Calculations on Al2Te3 in R-3 with SCAN+rVV10 yield a formation energy from the elements of -0.4 eV/atom. In experiments on Al2Te3 (phase not stated), the formation enthalpy is -78 kcal/mol (298 K, combustion microbomb calorimetry).